DFT results

MoSi2-type Au2Al by r2SCAN meta-GGA -> density of states within about 0.2 eV of the Fermi level 0.225 states/eV per atom, mean Fermi velocity 12.26 10⁵ m/s
NbTe4 in #15, hafnium replacing niobium, 1 in 6 by r2SCAN meta-GGA -> theoretical gap between filled and empty levels 0.000 eV
SrPdAg4 in #187, neutral missing strontium atom, 36-atom cell, from the pure elements by HSE06 hybrid DFT (remark: doubtful: it includes the strain energy of another functional's geometry) -> formation energy 2.97 eV
Na3ErCl6 in #14, (010) facet, 7.3 Å film by HSE06 hybrid DFT -> theoretical band gap 4.87 eV
SrHfO3 in #63, silver replacing strontium (4-fold site), 1 in 8 by DFT (PBEsol) -> net spin moment of the cell 1 μB, largest spin moment on one atom 0.314 μB
BaAl2Te4 in #125, (100) facet, 8.4 Å film by PET-OMat-S (machine-learned potential) -> surface energy 0.14 J/m²
AuAg6Zn2 in #12, (110) facet, 11.4 Å film by DFT (PBEsol) -> work function 4.27 eV
K2CdSnS4 in I-42m, (001) surface, 10.1 Å film by TASK -> ionization potential 5.81 eV
Zr6In2N in #225 by r2SCAN meta-GGA -> density of states within about 0.2 eV of the Fermi level 1.169 states/eV per atom
Hf5TaRu6 in #71, neutral tantalum-on-hafnium antisite (site 1 of 3), 24-atom cell by r2SCAN meta-GGA -> mean outward shift of the defect site's first shell of neighbours -0.027 Å, largest shift of a host atom 0.028 Å
CdI2 in R-3m, sheet, 1 layer by r2SCAN+D3(BJ) -> mean electron effective mass 0.47 electron masses
ZnGa2O4 in #74, neutral missing gallium atom (4-fold site), 28-atom cell by r2SCAN meta-GGA -> mean outward shift of the defect site's first shell of neighbours 0.195 Å, largest shift of a host atom 0.206 Å
ZrRh8Sb2 in Immm, neutral H interstitial, 33-atom cell, from the pure elements by OFR2 (remark: doubtful: it includes the strain energy of another functional's geometry) -> formation energy -0.49 eV
TiNbGe in I4/mmm by r2SCAN meta-GGA -> lattice constant a 3.775 Å, lattice constant c 14.28 Å
La4InGa3 in R-3m, (11-20) surface, 13.3 Å film by HSE06 hybrid DFT (remark: doubtful: the cell's symmetry or starting geometry may have kept it from a lower structure) -> density of states within about 0.2 eV of the Fermi level 0.508 states/eV per atom
orthorhombic LuGaO3 by r2SCAN+D4 -> volume 10.6 Å³ per atom
Ti4PtZn, slab model of the (101) surface, about 9 Å thick by DFT (PBEsol) -> work function 3.29 eV
NaO4I in #15, (001) facet, 5.9 Å film by HSE06 hybrid DFT -> ionization potential 9.57 eV
CdSn7O8 in #25, neutral interstitial hydrogen atom, 32-atom cell by vdW-DF-C09 -> density of states within about 0.4 eV of the Fermi level 0.092 states/eV per atom
LaCo2BP in #107, neutral missing phosphorus atom, 25-atom cell by HSE06 hybrid DFT -> density of states within about 0.4 eV of the Fermi level 0.372 states/eV per atom
Pd5Zn6 in #12 by DFT (PBEsol) (remark: doubtful: it relaxed to a cell whose proportions differ from the given one's by over 8%; without LO-TO splitting) -> highest zone-center phonon frequency 237 cm⁻¹
Zr2Ti2CrN5 in #160, neutral zirconium-on-chromium antisite, 40-atom cell by r2SCAN meta-GGA -> mean outward shift of the defect site's first shell of neighbours 0.084 Å, largest shift of a host atom 0.104 Å
V4W5 in #12, (010) facet, 8.6 Å film by optB88-vdW -> density of states within about 0.2 eV of the Fermi level 0.928 states/eV per atom
VSn2S5Se in #8 by HSE06+D3(BJ) -> largest spin moment on one atom 1.141 μB
rutile VO2, selenium replacing oxygen, 1 in 16 by HSE06 hybrid DFT -> net spin moment of the cell 6 μB, largest spin moment on one atom 1.183 μB
Y2CrMoCSi2 in #8 by r2SCAN meta-GGA -> formation energy -0.63 eV per atom
perovskite NaCoF3, (100) facet, 8.4 Å film by DFT (PBEsol) (remark: not the ground state) -> ionization potential 4.86 eV
Fe5AgGe2 in #115, middle pair by r2SCAN meta-GGA -> shortest distance between the two Ag atoms 3.971 Å
MgTiTa in P4/nmm, Sc substituting for Ta, 1 in 8 by HSE06 hybrid DFT -> density of states within about 0.4 eV of the Fermi level 0.687 states/eV per atom
K2NiF6 in #225, (110) facet, 11.4 Å film by r2SCAN meta-GGA -> ionization potential 8.57 eV
YBiSe in #129 by AM05 (remark: doubtful) -> density of states within about 0.2 eV of the Fermi level 0.047 states/eV per atom
HfVSnS6 in #8, freestanding sheet, 2 layers by HSE06+D3(BJ) (remark: doubtful) -> electron affinity 5.93 eV